HfZrCrN₃ (I4mm)
functional: GGA-PBE
volume per atom: 11.2 Å^3/atom

Li₂TaSbO₆ (R3̄)
functional: GGA-PBEsol
elastic constant C13: 109.7 GPa
elastic constant C33: 287.8 GPa
elastic constant C44: 123.5 GPa
ν_VRH: 0.226
longitudinal wave velocity of the polycrystalline aggregate: 6.733 km/s
transverse wave speed cT in a polycrystalline solid: 4.008 km/s

TaAl (P4/mmm), +2% [001] uniaxial strain
functional: revPBE
lowest optical phonon frequency at Γ (imaginary shown as negative): 200.6 1/cm

CdGa₂SnO₆ (P6̄m2)
functional: DFT-LDA
enthalpy of formation: -1.38 eV/atom

magnesium silicon nitride (MgSiN₂) (R3m)
functional: PBE+D3(BJ)
remark: doubtful: it includes the strain energy of another functional's geometry
enthalpy of formation: -0.94 eV/atom

HfSnO₄ (Pnc2)
functional: mBJ
CBM effective mass: 0.54 m0

fluorite-type copper dialuminide (Fm3̄m)
functional: GGA-PBEsol
density ρ: 4.147 g/cm^3
mean nearest-neighbor separation: 2.482 Å
lattice parameter a: 5.731 Å
mean bond length between the Cu site and its 8 nearest neighbours: 2.482 Å
measured: CuAl2 (θ, I4/mcm): density = 4.36 g/cm³

AgTe (F4̄3m)
functional: GGA-PBE
enthalpy of formation: 0.06 eV/atom